Computed values

## tungsten(IV) selenide, struck Se lattice atom, 2H, bonded to 3 W, 150-atom periodic cell, 0 K, lattice optimised with r2SCAN+rVV10, PKA direction about 3° off the backward extension of a bond, 98° from the closest bond, 133° off the c axis, path 2.3 Å from the Se atom lying 3.0 Å ahead, ER = 10.9 eV (single run)
PBEsol on r2SCAN geometries results
remark: not checked against measurements
maximum potential energy along the trajectory relative to the perfect crystal: 8.81 eV